We ran MACE-MPA-0 (machine-learned potential) on Al<sub>4</sub>Rh<sub>3</sub>Pt (Im-3m, #229) and found that its formation energy is -1.06 eV/atom.